First-principles data

We ran vdW-DF3-opt2 on SnSi2Ge in Cm and found that its formation energy per atom is 0.09 eV/atom.